First-principles data

Crystal, Space group, Case, Method, Remark, Result, experiment
Fe2SrSe6, P-31m, under 0.5 GPa, r2SCAN, -, magnetic moment per atom 0.55 μB/atom, -
FeSc3S6, R-3, -, r2SCAN, -, elastic stiffness constant C44 30.88 GPa; maximum atom-resolved spin moment 3.891 Bohr magnetons; ν (Hill average) 0.328; longitudinal wave speed cL in a polycrystal 6.287 km s⁻¹; transverse sound velocity vt of the polycrystalline aggregate 3.178 km s⁻¹; elastic-constant Debye temperature TD 386.2 K, -
Pt2YGe2, P4/nmm, -, r2SCAN, doubtful: it includes the strain energy of another functional's geometry, ΔEf -0.95 eV/atom, -
C3ClN, P2_1/m, under 1.5 GPa, LDA, -, calculated VBM–CBM gap 3.49 eV, -
Xe, Fm-3m, -, LDA, -, energy at which optical absorption first reaches 10 per micrometre 6.766 eV; reflectivity R(λ = 589 nm) 7.714 %; refractive index at 589 nm 1.769; Im(ñ) at 589 nm 0.000; refractive index at 193 nm 2.275; Im(ñ) at 193 nm 0.113, "Xe (solid, Fm-3m): refractive index = 1.485 (at 589 nm, 80 K)"
GaInAsSb, P4/mmm, -, PBEsol, -, incompressibility 66 GPa, -
InTaNbC, P-3m1, -, SevenNet-l3i5 (machine-learned potential), without LO-TO splitting, highest-frequency Γ mode without LO–TO splitting 586 cm-1, -
UCs2O4, Cmmm, -, SevenNet-l3i5 (machine-learned potential), without LO-TO splitting, highest-frequency Γ mode without LO–TO splitting 677 cm-1, -